## a-HfO2-coated a-Al2O3, O atom (bonded to 2 Al at 1.78 to 1.79 Å and 1 Hf at 2.04 Å; 3.3 Å from the defect's centre; 1.0 Å into the amorphous Al2O3 from the interface) at interstitial H (charge +1; 0.6 Å into the amorphous HfO2 from the interface) in a stack
HSE06 hybrid DFT results
remark: one small model of the interface; includes a wider rearrangement of the stack
IAO-derived net atomic charge q(O) in the ground state: -0.83 e

## bare Co(0001) slab, surface Co atom (bonded to 9 Co, and to N of the adsorbate; 0.2 Å above the adsorbate-free surface's top heavy atom) beside intact adsorbed NH3, coverage = 1.19/nm2
RPBE ΔSCF on r2SCAN+rVV10 geometries results
remark: its calibration, in a metal, may not carry over; about the mean of a spin-split line
EB(Co 2p3/2) (EF = 0, calibrated to one experimental line): 778.19 eV

## amorphous multicomponent oxide with In, Ga and Zn cations in a mole ratio of 2:1:3, Zn atom (bonded to 4 O; 1.74 Å from the defect) at an O vacancy with two H 3.6 and 3.9 Å away (charge +2; as one H on metal and a hydroxyl; the missing O was bonded to 1 In and 3 Zn; the metals nearest to the vacant site are Zn at 1.7 Å, Zn at 2.2 Å, Zn at 2.2 Å, In at 2.5 Å and Zn at 3.0 Å)
LAK on r2SCAN geometries results
remark: such values missed their lab check; a learned potential made the glass
zinc-67 quadrupolar coupling C_Q: 20.5 MHz

## amorphous multicomponent oxide with In, Ga and Zn cations in a mole ratio of 1:1:4, O atom (bonded to 4 Zn; 2.98 Å from the defect) at interstitial H (charge +1; as a hydroxyl; nearest metals Zn at 2.4 Å, Ga at 2.4 Å, Zn at 2.6 Å, In at 2.7 Å and Ga at 2.8 Å)
HSE06 on r2SCAN geometries results
remark: such values missed their lab check; a learned potential made the glass; includes a lasting rearrangement of the glass
electric quadrupole coupling constant C_Q of the O-17 nucleus: 2.00 MHz

## otherwise clean pseudomorphic Si0.5Ge0.5(001)-2×1 on Si (−2.0% in-plane strain), reaction SnH3* → SnH2* + H* (decomposition of an adsorbed fragment; the group's H moves to a surface Si atom that is three or more bonds from its site, and its Sn atom bonds to a surface Si atom that is two bonds from its site) at the two atoms of one dimer (Si-SnH3 and Si-H), in-plane supercell area 2.36 nm²
rev-vdW-DF2//r2SCAN+rVV10 results
remark: not checked against measurements; a state with two lone dangling bonds may have a lower, spin-polarized form; one random arrangement of the alloy
reaction energy ΔE: -0.78 eV

## MgO [Fm-3m], Ti on Mg's site next to a vacancy of O, charge -1, spin 3/2, about C4v symmetry, nucleus: Mg with 5 O at 2.11 to 2.15 Å, 2.81 Å from the atom with the most spin, mean of 4 alike
DD-PBE0 on HSE06 geometries results
remark: the isotropic part lacks core polarization
A_iso(²⁵Mg): -7.43 MHz
b(²⁵Mg) = (A∥ − a)/2: -0.66 MHz

## Si(111) with a monolayer of H (one on each outermost Si atom), etch step (*Si)SiI3 + I2(g) → *SiI + SiI4(g) (I2 breaking the last Si-Si back bond; once the site has reacted with 2 HI), A_cell = 1.15 nm²
r2SCAN+rVV10 results
remark: this method missed its lab check on barriers; a higher saddle may lie on the way; a lower path may exist; other bonds change too; the etchant has already bound at the start; the saddle may be that of another motion
Ea from an intermediate: 1.62 eV
transition-state energy relative to the separated reactants: 0.68 eV

## a single Au adatom at a B step (with a triangular microfacet) of Pt(111)
DFT (PBEsol) results
d(Pt)_min at the bottom of the step: 2.65 Å
Bader partial charge at the base of the step: -0.02 e
Hirshfeld spin moment, absolute value, at the step's foot: 0.00 μ_B

## amorphous ZrO2 on amorphous Al2O3, Zr atom (bonded to 6 O at 2.01 to 2.18 Å; 2.7 Å from the defect's centre; 3.0 Å into the amorphous ZrO2 from the interface) at interstitial H (charge +1; 4.1 Å into the amorphous ZrO2 from the interface) in a stack
r2SCAN ΔSCF on HSE06 geometries results
remark: atoms' shifts narrowly missed their lab check; one small model of the interface
defect-induced shift in the Zr 3d binding energy of the same atom: 0.35 eV

## reaction Ru(dmbd)(CO)3(g) + Al(CH3)3(g) → RuAl(s) + 9/4 CHCCCH(g) + 3 CO(g) + 29/4 H2(g), dmbd: 2,3-dimethylbutadiene
optB88-vdW//rev-vdW-DF2 results
remark: this method missed its lab check, putting depositions too far uphill
electronic energy of reaction: 13.51 eV
ΔG_rxn (200 °C, each gas at 1 bar): 5.26 eV
ΔG_rxn (300 °C, each gas at 1 bar): 3.88 eV
ΔG_rxn (400 °C, each gas at 1 bar): 2.50 eV

## W(CH3)(CH)* → W(CH)* + CH3* on W(110)
harmonic transition-state theory on optB88-vdW//rev-vdW-DF2 results
remark: the same calculation in rev-vdW-DF2 missed its lab check on barriers
log₁₀ of the forward rate constant kf (s⁻¹) at 200 °C: 6.4
log₁₀ of the forward rate constant kf (s⁻¹) at 300 °C: 7.5
log₁₀ of the forward rate constant kf (s⁻¹) at 400 °C: 8.3
log₁₀(k_−1/s⁻¹), reverse step, per site with θ = 1 for each reacting adsorbate, T = 300 °C: 9.3

## wurtzite AlN [P63mc], Ge on Al's site next to Li on Al's site, charge +1, spin 1, about C1 symmetry, nucleus: Ge with 4 N at 1.82 to 1.89 Å, part of the defect, 5.01 Å from the atom with the most spin
PBEsol on HSE06 geometries results
remark: the ground state is unsure
nuclear quadrupole coupling constant CQ of ⁷³Ge: 21.7 MHz
spin density integrated over the atom's Voronoi cell: 0.000 electrons

## hexagonal IrAl3 [#194], freestanding 1.16-nm-thick (0001)-oriented thin film, atomic layers: 9, termination: Al on both faces, as-cut spacing to next Al/Ir layer: 1.32 Å
r2SCAN meta-GGA results
remark: this method missed its lab check on elements' work functions; magnetic here, unlike the bulk, perhaps spuriously
Φ: 3.85 eV

## oxidative attack of aqueous H2O2, accompanied by the F⁻ ion, on the Ge–Si bond of the SiGe model cluster Ge(SiH3)3-SiH3, 3 extra explicit H2O, preassociated etchant at 1 mol/L, multistep oxidation
PBE0-D3(BJ)/SMD//B3LYP-D4 results
remark: this method missed its lab check; ωB97M-V's barriers for Ge and SiGe are far above those from measured etch rates
maximum Gibbs energy rise from the reactants or any minimum to a later transition state at 25 °C: 84.8 kJ mol⁻¹
decadic logarithm of the Eyring–Polanyi rate per bond in s⁻¹ at 25 °C with the pre-formed etchant complex at 1 mol dm⁻³: -2.1

## amorphous InGaZnO4 of low density (4.75 g/cm³), O atom (bonded to 2 In and 2 Zn; 3.89 Å from the defect) at an O vacancy (charge +2; the missing O was bonded to 2 Ga and 2 Zn; nearest metals Ga at 1.7 Å, Zn at 2.1 Å, Ga at 2.5 Å, Zn at 2.7 Å and Ga at 3.1 Å)
LAK on r2SCAN geometries results
remark: such values missed their lab check; a learned potential made the glass; includes a lasting rearrangement of the glass
electric quadrupole coupling constant C_Q of the O-17 nucleus: -2.48 MHz

## rutile (TiO2), W substitutional on Ti, charge 0, spin 1, about Cs symmetry, nucleus: Ti with 6 O at 1.88 to 2.01 Å, 2.89 Å from the atom with the most spin
HSE06 hybrid DFT results
remark: hardly checked against measurements for such a metal; much of the isotropic part may be the PAW potential's error; the orbital term is left out, and may be large
principal titanium-47 hyperfine parameter closest to zero: 0.30 MHz
principal value of A(⁴⁷Ti) with the second-largest magnitude: -0.71 MHz
largest-magnitude principal value of the ⁴⁷Ti hyperfine tensor: 0.88 MHz
core correction A1c to the isotropic ⁴⁷Ti HFCC: 1.87 MHz

## theta-Al2O3 [#12], N–vacancy defect pair (N_O–Vac_Al), charge +1, spin 1/2, on the Al site with 4 O at a mean 1.77 Å and the O site with 3 Al at a mean 1.83 Å, about C1 symmetry, nucleus: Al with 6 O at 1.85 to 2.00 Å, part of the defect, 2.73 Å from the atom with the most spin
HSE06 hybrid DFT results
²⁷Al quadrupolar coupling constant: 6.32 MHz
asymmetry parameter of the electric-field-gradient (EFG) tensor: 0.70
spin density integrated over the atom's Voronoi cell: 0.000 electrons

## tetragonal AlGaSb2 [#115], vanadium substitutional on Al, chemically ordered alloy
r2SCAN+rVV10 results
V–Sb nearest-neighbour bond length for charge 0: 2.67 Å
vanadium displacement from the lattice site in the 0 charge state: 0.04 Å
V–Sb nearest-neighbour bond length for charge -1: 2.67 Å
vanadium displacement from the lattice site in the -1 charge state: 0.15 Å

## parallel-stacked bilayer WSi2N4 (AbBcBbA BcCaCcB), compressive normal stress of 4 GPa across the layers, letters run bottom to top, capital letters denote anions
r2SCAN+rVV10 results
remark: not checked against measurements
computed energy gap: 1.9 eV

## amorphous multicomponent oxide with In, Ga and Zn cations in a mole ratio of 1:4:1, O atom (bonded to 1 In and 2 Ga; 2.45 Å from the defect) at an O vacancy (charge +2; the missing O was bonded to 2 In and 1 Ga; nearest metals In at 2.3 Å, Ga at 2.7 Å, In at 2.8 Å, Ga at 3.1 Å and Ga at 3.3 Å)
LAK on r2SCAN geometries results
remark: such values missed their lab check; a learned potential made the glass
electric quadrupole coupling constant C_Q of the O-17 nucleus: 5.71 MHz

## an Al vacancy near the interface of pseudomorphic Al0.25Ga0.75N on GaN(0001), 1.6 Å into the Al0.25Ga0.75N from interface 1, the Ga face, (0001), of GaN against Al0.25Ga0.75N, at a site bonded to 4 N
HSE06 hybrid DFT results
remark: one site in one model; this method missed its lab check
isotropic HFCC (14N) of the atom with the largest spin population, charge state -1: 18.6 MHz

## polar orthorhombic HfO2 (No. 29) with 3.12% of the anions replaced by C and 3.12% of the O sites vacant to balance charge, σ = 0, Hf32C2O60 simulation cell, monodomain, direction 1 = longest axis, direction 3 = +P defined from the fluorite structure
HSE06 hybrid DFT results
remark: not checked against measurements
C11: 381 GPa
C22: 404 GPa
C33: 406 GPa
C23: 132 GPa
C13: 111 GPa
C12: 148 GPa

## W(CO)6 adsorbate on a bare m-HfO2(001) slab, molecular adsorbate, areal density 0.95 nm⁻²
rev-vdW-DF2//r2SCAN+rVV10 results
remark: not checked against measurements; the surface is metastable, as it has a lower form; a bond of the surface opens
adsorption energy E_ads (negative = exothermic): -1.75 eV

## PtSSe (Se-Pt-S from the bottom) on GaS bilayer in AbbA CaB stacking, anion positions in capital letters, lowest plane first, strained to remove the lattice mismatch
rev-vdW-DF2 with spin-orbit coupling results
remark: not checked against measurements
computed energy gap: 1.3 eV